Computed values

At the r2SCAN+rVV10 level, an unsupported 2-cation-layer (111) slab cleaved from ferroelectric o-HfO<sub>2</sub> (Pca21) (P along c, adsorption of 1 OH⁻ on the P+ surface and 1 H⁺ on the P− surface per 45 Å²) (remark: the same calculation in HSE06 missed its lab check; sensitive to the arrangement of H; the k-mesh can miss a band edge) shows an ionisation energy (from the bulk band edge, polarization's positive face) of 7.34 eV and an ionisation energy (from the bulk band edge, polarization's negative face) of 6.57 eV.